Computed values

crystal; space group; functional; result
potassium monogermanide; I41/acd; DFT-r2SCAN; "shortest Ge–Ge bond length 2.56 angstrom; minimum K–Ge interatomic distance 3.50 angstrom"
Rb3HfS3; C2/m; r2SCAN+rVV10; "minimum Hf–S interatomic distance 2.39 angstrom; minimum Rb–S interatomic distance 3.15 angstrom"
ScGaSn2; P4/mmm; DFT-r2SCAN; "minimum Sc–Ga interatomic distance 3.12 angstrom; shortest Sn–Sn bond length 3.12 angstrom"
Sr3Mg7Ge4; C2/m; DFT-r2SCAN; "minimum Mg–Ge interatomic distance 2.74 angstrom; minimum Sr–Ge interatomic distance 3.28 angstrom"
Sc2ZrRh5Si2; P4/mbm; DFT-r2SCAN; "minimum Rh–Si interatomic distance 2.38 angstrom; minimum Sc–Si interatomic distance 2.71 angstrom; minimum Zr–Rh interatomic distance 2.76 angstrom"
Ni2MoGa; P4/mmm; DFT-r2SCAN; "minimum Ni–Ga interatomic distance 2.48 angstrom; minimum Ni–Mo interatomic distance 2.65 angstrom"
Zr2Ni9Al; P4/mmm; DFT-r2SCAN; "minimum Ni–Al interatomic distance 2.47 angstrom; shortest Ni–Ni bond length 2.47 angstrom; minimum Zr–Ni interatomic distance 2.60 angstrom"
SrLa2In3; P4/mmm; DFT-r2SCAN; "minimum La–In interatomic distance 3.40 angstrom; minimum Sr–In interatomic distance 3.52 angstrom"